DFT results

[r²SCAN+rVV10] SiH2(NEt2)2 adsorbed on fluorinated monoclinic ZrO2(-111), with 18.0 F per nm², not dissociated, surface concentration 0.75E14 cm-2 (remark: the surface is metastable, as it has a lower form; a bond of the surface opens): shortest bond from adsorbate H to surface Zr = 2.19 Å, largest change in Si-H bond length on adsorption = 0.051 Å, largest change in Si-N bond length on adsorption = -0.020 Å
[harmonic transition-state theory on r²SCAN+rVV10//rev-vdW-DF2] elementary step AlH(CH3)Cl* → AlH(CH3)* + Cl* at the Al/Sc-terminated (111) surface of Al3Sc (remark: the same calculation in rev-vdW-DF2 missed its lab check on barriers): log10 of the forward rate constant in s⁻¹ (200 °C) = 11.3, log10 of the forward rate constant in s⁻¹ (300 °C) = 11.5, log10 of the forward rate constant in s⁻¹ (400 °C) = 11.7, log10 of the backward rate constant in s⁻¹ (300 °C, per site at unit coverages) = 8.9, log10 of the reaction probability per collision from the gas (300 °C) = 0.0
[DFT (PBEsol)] ZnInGaO4 (R3m), Ga-site Ti (Ti_Ga), ordered model, q = +1 (remark: its small supercell probably lowers the symmetry): on-site force constant of Ti (softest direction) = 18.7 eV/Å², on-site force constant of Ti (intermediate direction) = 30.1 eV/Å², on-site force constant of Ti (stiffest direction) = 30.1 eV/Å²
[optB88-vdW//rev-vdW-DF2] reaction Ru(tmm)* → Ru* + tmm* on Al-terminated RuAl(100), tmm: trimethylenemethane (remark: the same calculation in rev-vdW-DF2 missed its lab check): activation barrier from the adsorbed reactant = 1.46 eV